## Sn$_3$GaAg$_7$EuTe$_4$Se$_8$ in P1, No. 1
r2SCAN+rVV10 results
remark: the magnetic order is undecided
total magnetic moment per atom: 0.29 μ_B/atom

## In$_4$Cu$_3$AgTe$_8$ in P1, No. 1
r2SCAN+rVV10 results
total magnetic moment per atom: 0.00 μ_B/atom

## Ba(O2)2 in P63/mmc
r2SCAN+rVV10 results
total magnetic moment per atom: 0.40 μ_B/atom

## zinc blende TlP
r2SCAN results
total magnetic moment per atom: 0.00 μ_B/atom

## In2GaAl9Sb12 in Pm
r2SCAN+rVV10 results
total magnetic moment per atom: 0.00 μ_B/atom

## Pb$_{26}$RbSe$_{26}$F in I4mm, No. 107
HSEsol results
total magnetic moment per atom: 0.00 μ_B/atom

## HfCaO$_3$ in Cmcm, No. 63
r2SCAN results
total magnetic moment per atom: 0.00 μ_B/atom

## Nb$_5$Ge$_3$C in P6$_3$/mcm, No. 193
r2SCAN+rVV10 results
total magnetic moment per atom: 0.00 μ_B/atom

## Bi$_2$Ge$_2$S$_5$ in P-3m1, No. 164
r2SCAN+D4 results
total magnetic moment per atom: 0.00 μ_B/atom

## WTi$_3$P$_2$O$_{12}$ in R-3c, No. 167
HSE06 results
total magnetic moment per atom: 0.00 μ_B/atom

## VO(SeO3)F in P21
r2SCAN+rVV10 results
total magnetic moment per atom: 0.00 μ_B/atom

## Al$_{59}$Mo$_{10}$Ti$_{11}$ in C2/m, No. 12
r2SCAN results
total magnetic moment per atom: 0.00 μ_B/atom

## FeLa$_3$O$_6$ in Cmc2$_1$, No. 36
HSE06 results
remark: the magnetic order is undecided
total magnetic moment per atom: 0.50 μ_B/atom

## Os$_2$Ca in P6$_3$/mmc, No. 194
r2SCAN results
total magnetic moment per atom: 0.00 μ_B/atom

## Al$_7$Pd$_{16}$Ce$_6$ in I4mm, No. 107
r2SCAN results
total magnetic moment per atom: 0.10 μ_B/atom

## Cu$_3$Li in I4/mmm, No. 139
r2SCAN results
total magnetic moment per atom: 0.00 μ_B/atom

## In$_2$Pt$_9$Ta in P-3m1, No. 164
r2SCAN results
total magnetic moment per atom: 0.00 μ_B/atom

## Cu$_2$KAsS$_4$ in I-42m, No. 121
r2SCAN+rVV10 results
total magnetic moment per atom: 0.00 μ_B/atom

## TiSe$_3$ in P2$_1$/m, No. 11
r2SCAN+rVV10 results
total magnetic moment per atom: 0.00 μ_B/atom

## ZnRh$_2$Fe in Fm-3m, No. 225
r2SCAN results
total magnetic moment per atom: 1.10 μ_B/atom

## Mo$_{13}$S$_{25}$ in Pmma, No. 51
r2SCAN+D4 results
total magnetic moment per atom: 0.00 μ_B/atom

## Pt$_2$PbSrO$_6$ in P2$_1$/m, No. 11
r2SCAN results
total magnetic moment per atom: 0.00 μ_B/atom

## Tc$_2$Y in Fd-3m, No. 227
r2SCAN results
total magnetic moment per atom: 0.00 μ_B/atom

## Sc$_2$Te$_2$Se in Fddd, No. 70
r2SCAN+rVV10 results
total magnetic moment per atom: 0.00 μ_B/atom